DFT (r2SCAN) gives the (0001) surface of Ba2MgC6O6N6 (R-3) a valence band maximum below the vacuum level of 5.34 eV. r2SCAN+rVV10 predicts that a (0 1 1) slab of Ra<sub>2</sub>GaSbS<sub>5</sub> (Pnma, #62) has a specific surface energy of 0.36 J m⁻². r2SCAN+U predicts that V<sub>3</sub>MoO<sub>6</sub> (Pna2<sub>1</sub>, #33) has a formation enthalpy of -2.29 eV/atom. r2SCAN+U gives Ca2FeAlO5 (Ima2) a K<sub>0</sub> of 142 GPa. hybrid DFT (HSE06) gives BaHBr (barium hydride bromide) (P4/nmm, #129) a calculated smallest direct gap of 4.18 eV. r2SCAN+U gives spinel cobalt gallate (remark: without LO-TO splitting) an ω<sub>max</sub>(Γ) of 712 cm-1. a learned potential, on slabs that it relaxed and DFT didn't gives PrCoSi (P4/nmm, #129) a weighted surface energy ⟨γ⟩ from the Wulff construction (slabs optimised with an ML potential, not with DFT) of 1.24 J m⁻², an area fraction of the dominant facet family in the Wulff shape (MLIP-relaxed slabs, no DFT relaxation) of 42 %, a flatness of the equilibrium crystal shape from slabs relaxed with a machine-learning potential rather than DFT of 1.99, an elongation of the Wulff construction from slabs optimized with a machine learning interatomic potential but not with DFT of 1 and an equilibrium morphology sphericity (slabs optimised by ML potential, not by DFT) of 0.86. DFT (r2SCAN) predicts that a (1 1 1) slab of half-Heusler MnPtSn has a specific surface energy of 1.04 J m⁻².